Mn3Sn [P63/mmc, no. 194]
functional: PET-OMat-S (machine-learned potential)
formation energy: 0.09 eV atom⁻¹

Ti4S4TeSe3 [P3m1, no. 156]
functional: LDA
remark: doubtful: it includes the strain energy of another functional's geometry
formation energy: -1.39 eV atom⁻¹

Cr3Mo3Si2 [R32]
functional: MACE-MPA-0 (machine-learned potential)
formation energy: -0.27 eV atom⁻¹

Ta2MoWS8, 2D form
functional: optB88-vdW
formation energy: -1.11 eV atom⁻¹

Cs4F2ICl [P4/m, no. 83]
functional: PBEsol
formation energy: -2.20 eV atom⁻¹

Ge2SnN4 [Pm]
functional: PBE
formation energy: 0.21 eV atom⁻¹

Li4AuCuSb2 [R3m, no. 160]
functional: PBEsol
formation energy: -0.49 eV atom⁻¹

CoIr3Ga12 [Amm2, no. 38]
functional: MACE-MPA-0 (machine-learned potential)
formation energy: -0.35 eV atom⁻¹

WC-type NbN [P-6m2, no. 187]
functional: PBEsol
remark: doubtful: it includes the strain energy of another functional's geometry
formation energy: -1.34 eV atom⁻¹
observed: NbN (phase not stated): formation enthalpy = -59 kcal/mol (298 K)

K8ZnHgP2As2 [Pm, no. 6]
functional: PBE
remark: doubtful: it includes the strain energy of another functional's geometry
formation energy: -0.42 eV atom⁻¹

Al3In2GaSe6, sheet
functional: MACE-MPA-0+D3(BJ) (machine-learned potential)
formation energy: -0.56 eV atom⁻¹

α-Sr2VO4 [I4/mmm, no. 139]
functional: PBEsol
formation energy: -2.89 eV atom⁻¹

ZrHfTi2N4 [C2/m, no. 12]
functional: r2SCAN
remark: doubtful: it includes the strain energy of another functional's geometry
formation energy: -1.94 eV atom⁻¹

CdZn5S3Se3 [P3m1, no. 156]
functional: LDA
remark: doubtful: it includes the strain energy of another functional's geometry
formation energy: -0.71 eV atom⁻¹

TaWSSe3 [Pm, no. 6]
functional: PBE+D3(BJ)
formation energy: -0.76 eV atom⁻¹

iron pyrite (FeS2)
functional: PBEsol
remark: doubtful: it includes the strain energy of another functional's geometry
formation energy: -0.71 eV atom⁻¹
observed: formation enthalpy = -178.2 kJ/mol (pyrite, 298 K)

β-TaNO
functional: PBE
remark: doubtful: it includes the strain energy of another functional's geometry
formation energy: -1.90 eV atom⁻¹

MgSnSiO5 [Amm2]
functional: SevenNet-0 (machine-learned potential)
formation energy: -2.18 eV atom⁻¹

MgPb2Br6 [P-31m, no. 162]
functional: PBEsol
formation energy: -1.17 eV atom⁻¹

MgGeN2 [P3m1, no. 156]
functional: PBE
formation energy: -0.34 eV atom⁻¹

MoReS4 [Pm, no. 6]
functional: PET-MAD-S 1.6 (machine-learned potential)
remark: doubtful: it includes the strain energy of another functional's geometry
formation energy: -0.69 eV atom⁻¹

ZrTi2SnS8 [P2, no. 3], 2D form, thickness 1 layer
functional: PET-OMat-S (machine-learned potential)
remark: doubtful: it includes the strain energy of another functional's geometry
formation energy: -1.08 eV atom⁻¹

Sc2InAlO6 [Cm, no. 8]
functional: WC
remark: doubtful: it includes the strain energy of another functional's geometry
formation energy: -2.88 eV atom⁻¹

InGa2Al2As5 [R3m, no. 160]
functional: PBE
remark: doubtful: it includes the strain energy of another functional's geometry
formation energy: -0.36 eV atom⁻¹